Calculated properties

formula, system, functional, remark, result
"thermal ALD of Mo on Mo(110) from MoH2Cp2, then CH3CH2I, then H2", "doses: 10 Pa for 2 s then 100 Pa for 10 s then 100 Pa for 10 s, with 5 s purges", a mean-field microkinetic model on RPBE//rev-vdW-DF2 (worse than guessing on published processes), "this model missed its lab check; the model has no sink for the precursor's carbon, so any that stays limits growth; no growth of Mo, with solid C favoured; that may be false, as this functional puts deposition too far uphill; not yet steady", net growth per cycle (GPC) of Mo at 300 °C 0.037 atoms/nm²; net growth per cycle (GPC) of Mo at 400 °C 0.13 atoms/nm²
"thermal ALD of MoSi2 on Si-terminated tetragonal MoSi2(112) from MoH2Cp2, then SiH2I2", "doses: 10 Pa for 2 s then 100 Pa for 10 s, with 5 s purges", a mean-field microkinetic model on optB88-vdW//rev-vdW-DF2 (worse than guessing on published processes), "this model missed its lab check; growth from the precursor alone may be false; the model has no sink for the precursor's carbon, so any that stays limits growth; some by-products' volatility is assumed; saturation is unsure, as dense layers rebuild the surface; no growth of MoSi2, with solid SiC favoured; that may be false, as this functional puts deposition too far uphill; not yet steady", net growth per cycle (GPC) of Mo at 200 °C 0.00 atoms/nm²; net growth per cycle (GPC) of Si at 200 °C 0.00 atoms/nm²